DFT results

unsupported (101) slab of rutile TiO2 (space group P42/mnm) containing 6 cation layers, 2×1 surface unit cell, area 50 Å², HF adsorbed on both sides, 5 on each | one-shot HSE06 on r²SCAN+rVV10 orbitals and geometries (remark: not checked against measurements; some molecules are loosely bound and turn easily; sensitive to the arrangement of H; the k-mesh can miss a band edge) | mean ionization potential (IP) of the top and bottom surfaces 8.39 eV
gas-phase reaction TiI4 → TiI3 + I | optB88-vdW//PBE0-D3(BJ) (remark: not checked against measurements) | reaction enthalpy at 298 K 275.5 kJ mol⁻¹
rutile TiO2, (110) film clamped to the lattice of MoO2, space group Imma, the ideal rutile cell's axes a ≤ b | DFT-LDA (remark: the same calculation in r2SCAN+rVV10 missed its lab check; r2SCAN+rVV10 missed a lab check of how strain shifts anatase's soft mode; undoped rutile TiO2 comes out much too soft) | frequency of the a-polarised soft phonon 198 cm^-1 | soft-mode frequency ω_s in the b direction 198 cm^-1 | frequency of the c-polarised soft phonon 143 cm^-1 | relative contribution of the soft mode to the lattice dielectric constant along a 0.58 | soft-mode dielectric strength normalised to the sum over all polar phonons (E ∥ b) 0.58 | proportion of the ionic dielectric response along c arising from the soft phonon 0.16
β-Si3N4(0001) with 6.0 × 10¹⁴ NH2/cm² and 6.0 × 10¹⁴ NH/cm², etch step (*N)SnF3 + HF(g) → *NH + SnF4(g) (HF breaking the last Sn-N back bond; once the site has reacted with 2 HF; Sn in place of the reacting Si atom; the site also has a dative bond to *NH; the site also has a dative bond to *NH2), lateral cell size: 1.50 nm² | rev-vdW-DF2//r²SCAN+rVV10 (remark: r2SCAN+rVV10 missed its lab check on barriers) | energy barrier from the adsorbed reactants to the transition state 1.11 eV | transition-state energy relative to the separated reactants 0.41 eV | activation energy of the reverse reaction starting from the adsorbed products 1.63 eV | effective activation energy E_a,eff (largest rise from any state to any subsequent state, desorption included) 2.36 eV
HfO2/SiO2 on Si(110), Hf atom (bonded to 6 O at 1.94 to 2.20 Å; 2.8 Å from the defect's centre; 3.1 Å into the amorphous HfO2 from the SiO2/HfO2 interface nearest the channel's lower face) at interstitial H (charge +1; 1.0 Å into the amorphous HfO2 from the SiO2/HfO2 interface nearest the channel's lower face) in a stack | PBEsol ΔSCF on HSE06 geometries (remark: atoms' shifts narrowly missed their lab check; one small model of the interface; a final state kept from drawing electrons into an empty level; the frozen core made Hf's shifts 21% too large in test molecules) | Hf 4f binding energy shift relative to the average inside the defect-free amorphous HfO2 0.53 eV | hafnium 4f chemical shift excluding final-state screening, referred to the average photoemission line inside the amorphous HfO2 film without the defect 0.50 eV | screening contribution to the Hf 4f binding-energy shift with respect to the average inside the a-HfO2 without the defect 0.03 eV
scission of chemisorbed SiHCl3 into adsorbed SiHCl2 and adsorbed Cl on CsCl-type RuSi(110) with Ru/Si termination | RPBE//rev-vdW-DF2 (remark: it probably has a faster way to split; DFT didn't follow the whole path; the reactant is unbound in this method, so this means little) | activation barrier relative to the adsorbed reactant 0.96 eV
CH2NH2* → CHNH2* + H* step on the Si-terminated PtSi(011) slab (axes b < a < c) | optB88-vdW//rev-vdW-DF2 (remark: not checked against measurements) | reaction energy for separately adsorbed reactants and products 0.12 eV
gas-phase dissociative ionization e⁻ + GeH3(OMe) → GeH3 + OCH3⁺ (rearranged) + 2 e⁻ | r²SCAN-D4//ωB97X-D3(BJ) (remark: not checked against measurements) | thermochemical onset at 0 K 10.87 eV
low-density amorphous InGaZnO4 (4.75 g/cm³), O atom (bonded to 1 In and 2 Zn; 3.03 Å from the defect) at an O vacancy holding one H (charge +1; as H on metal; the missing O was bonded to 2 In and 1 Zn; nearest metals In at 2.1 Å, Zn at 2.5 Å, In at 2.6 Å, Zn at 2.9 Å and Zn at 3.7 Å) | LAK on r²SCAN geometries (remark: such values missed their lab check; a learned potential made the glass) | nuclear quadrupole coupling constant C_Q of ¹⁷O 4.75 MHz
Ru(0001), with a quarter layer of O in hcp hollows (2×2), Ru atom (bonded to 7 C, and to 3 Ru of the surface) of intact adsorbed tricarbonyl(2,3-dimethylbutadiene)ruthenium, coverage 0.99 per nm² | RPBE ΔSCF on r²SCAN+rVV10 geometries (remark: its lab check passed, but had no case like this; at best metastable, as a reacted form is lower; less sure for a transition metal in a compound) | Ru 3d5/2 binding energy (referenced to the Fermi level, calibrated to one measured line) 280.70 eV | ruthenium 3d5/2 core-electron binding energy shift (ΔCEBE) from the same level in the substrate 0.70 eV
gas-phase reaction HfCl3(Me-amd) → HfCl3 + Me-amd, Me-amd: N,N'-dimethylacetamidinato | PBE0-D3(BJ) | shortest Hf-N separation between the reactant's central atom and its leaving ligand 2.149 angstrom | longest Hf-N bond length to the leaving ligand in the reactant 2.191 angstrom | total Wiberg-Mayer bond order to the leaving ligand 1.15 | atoms-in-molecules (AIM) charge on the leaving ligand in the reactant -0.54 e | D_e to unrelaxed fragments 566 kJ mol⁻¹
wurtzite ZnO containing 25 at.% calcium relative to total cations, fully relaxed Zn36Ca12O48 supercell, one special quasi-random structure | r²SCAN+rVV10 (remark: not checked against measurements) | electromechanical coupling coefficient k_t² 21.1 %